We ran PBEsol on tetragonal TlS [I4/mcm, no. 140] and found that its calculated least direct gap is 0.71 eV. In experiments on TlS (TlS II, α-NaFeO2 type, R-3m), the optical gap is 1.0 eV (298 K, metastable high-pressure phase, measured at ambient pressure; approximate, ±0.1 eV, optical absorption).